Calculated properties

NiCu2Al3 (space group P4/mmm) was studied in GGA-PBEsol, where its density of states within about 0.4 eV of the Fermi level equals 0.232 states/eV per atom.
Within TM, neutral antisite Nb on the Ta sublattice in Nb1 Ru3 Ta1 Ti1 (space group P4mm) (24-atom cell) is found to have a density of states within about 0.4 eV of the Fermi level of 0.749 states/eV per atom.
Ag2 Ca4 Ga1 Zn1 (space group R-3m) was studied in vdW-DF3-opt1, where its density of states within about 0.4 eV of the Fermi level equals 0.662 states/eV per atom.
As substituting for Sb (site 2 of 3) in Y6Sb5Se (space group C2/m) (1 in 15) was studied in GGA-PBEsol, where its density of states within about 0.4 eV of the Fermi level equals 0.230 states/eV per atom.
Within r²SCAN+rVV10, Ni2 Pt2 W1 (space group C2/m) is found to have a density of states within about 0.4 eV of the Fermi level of 0.830 states/eV per atom.
Within HSE06 hybrid DFT, Si16 V9 Zn2 (space group C2) (middle pair) is found to have a density of states within about 0.4 eV of the Fermi level of 0.292 states/eV per atom.
Within r²SCAN-L, Bi1 N2 S1 Ti4 (space group P-6m2) is found to have a density of states within about 0.4 eV of the Fermi level of 0.532 states/eV per atom.
Within r2SCAN meta-GGA, a neutral Zn vacancy in In1 Rh1 Zn1 Zr1 (space group F-43m) (32-atom cell) is found to have a density of states within about 0.4 eV of the Fermi level of 0.482 states/eV per atom.
Ge substituting for Al in Al2 Fe1 Ru1 (space group Fm-3m) (1 in 16) was studied in r2SCAN meta-GGA (remark: doubtful: the cells may differ in a second way, such as a distortion that only some of them made, so their differences needn't come from the stated change), where its density of states within about 0.4 eV of the Fermi level equals 0.438 states/eV per atom, its spin polarisation near the Fermi level equals -16.95 %, its net spin moment of the cell equals 7.464 μB and its largest spin moment on one atom equals 2.391 μB.
Within rev-vdW-DF2, Al substituting for Ge (site 1 of 5) in Ge5 Mo3 Si3 V1 (space group Pm) (1 in 10) is found to have a density of states within about 0.4 eV of the Fermi level of 0.371 states/eV per atom.
Sn substituting for Ti (site 3 of 4) in C2 Hf1 N3 Ti4 (space group R3m) (1 in 16) was studied in r2SCAN meta-GGA, where its density of states within about 0.4 eV of the Fermi level equals 0.325 states/eV per atom.
Within HISS, Sr2InRh3Sn4 (space group P-4m2) is found to have a density of states within about 0.4 eV of the Fermi level of 0.460 states/eV per atom.
Within GGA-PBEsol, Ga5 La1 Rh1 (space group P4/mmm) is found to have a density of states within about 0.4 eV of the Fermi level of 0.347 states/eV per atom.
Within r²SCAN+rVV10, the neutral Se self-interstitial in Cr4 Ge1 Se8 (space group F-43m) (26-atom cell) is found to have a density of states within about 0.4 eV of the Fermi level of 0.179 states/eV per atom, a spin polarisation near the Fermi level of 39.34 %, a net spin moment of the cell of 22.16 μB and a largest spin moment on one atom of 3.000 μB.
Within DFT-LDA, Cu1 Pd1 Sn1 (space group P4/nmm) (remark: doubtful) is found to have a density of states within about 0.4 eV of the Fermi level of 0.463 states/eV per atom.
Within MS2, Ni substituting for Ti in L12 TiAl3 (space group Pm-3m) (25% Ni) is found to have a density of states within about 0.4 eV of the Fermi level of 0.414 states/eV per atom.
Within optB88-vdW, neutral antisite Zr on the Sb sublattice (9-fold site) in Ga1 Sb3 Zr2 (space group P-4m2) (24-atom cell) is found to have a density of states within about 0.4 eV of the Fermi level of 0.562 states/eV per atom.
Within GGA-PBEsol, Cd substituting for Mg in half-Heusler MgNiSb (space group F-43m) (1 in 8) is found to have a density of states within about 0.4 eV of the Fermi level of 0.464 states/eV per atom.
A neutral Al vacancy in Ag1 Al1 Sc4 Zn2 (space group R-3m) (32-atom cell) was studied in GGA-PBEsol, where its density of states within about 0.4 eV of the Fermi level equals 0.908 states/eV per atom.
Neutral antisite Pd on the Au sublattice (next to 4 Au and 8 Pd) in Au4 Pd3 (space group Immm) (35-atom cell) was studied in GGA-PBEsol, where its density of states within about 0.4 eV of the Fermi level equals 0.821 states/eV per atom.
Within DFT-LDA, a neutral Li interstitial in BaZrP2 (space group R-3m) (28-atom cell) (remark: doubtful: the average over energy may be far from the value at the Fermi level itself, and can even change the other way) is found to have a density of states within about 0.4 eV of the Fermi level of 0.225 states/eV per atom.
Within HSE06 hybrid DFT, a neutral Zn vacancy in Y1 Zn1 Zr2 (space group P4mm) (32-atom cell) is found to have a density of states within about 0.4 eV of the Fermi level of 0.814 states/eV per atom.
Within GGA-PBEsol, Fe3 Ga3 Hf1 Ir2 Rh1 Ti2 (space group Cm) is found to have a density of states within about 0.4 eV of the Fermi level of 0.314 states/eV per atom and an energy of mixing from HfTi2Fe3Rh3Ga3 and HfTi2Fe3Ir3Ga3 in the Imm2 structure of 0.751 meV/atom.
Se substituting for Te in Pd5 Sc1 Te1 (space group P4/mmm) (1 in 4) was studied in GGA-PBEsol, where its density of states within about 0.4 eV of the Fermi level equals 0.373 states/eV per atom.
Within AM05, V substituting for Nb (site 2 of 2) in Nb2Mo2CN3 (space group P3m1) (25% V) is found to have a density of states within about 0.4 eV of the Fermi level of 0.458 states/eV per atom.
Hf13 Re2 Te10 (space group C2/m) (middle pair) was studied in HSE06 hybrid DFT, where its density of states within about 0.4 eV of the Fermi level equals 0.347 states/eV per atom.
Au substituting for Al (site 2 of 2) in D022 VAl3 (1 in 27) was studied in GGA-PBEsol, where its density of states within about 0.4 eV of the Fermi level equals 0.379 states/eV per atom.
Within r²SCAN-L, Au substituting for W in WAlO4 (space group Cmmm) (1 in 4) is found to have a density of states within about 0.4 eV of the Fermi level of 0.197 states/eV per atom.
Sn substituting for Ga in Mg4Au3Ga (space group P4/mmm) (1 in 4) was studied in HSE06 hybrid DFT (remark: doubtful), where its density of states within about 0.4 eV of the Fermi level equals 0.243 states/eV per atom.
Within GGA-PBEsol, Ag7 Au4 (space group P-6m2) is found to have a density of states within about 0.4 eV of the Fermi level of 0.285 states/eV per atom.
Within HISS, Hf4Co7Ge6 (space group Im-3m) is found to have a density of states within about 0.4 eV of the Fermi level of 0.423 states/eV per atom.
SrIn8 (space group I4/mmm) was studied in GGA-PBEsol, where its density of states within about 0.4 eV of the Fermi level equals 0.449 states/eV per atom.